crystal & space group & theory & bulk modulus B [GPa] \\
\hline
scandium aluminum nitride Sc3Al2N5 & C2/m & SevenNet-0 (machine-learned potential) & 247 \\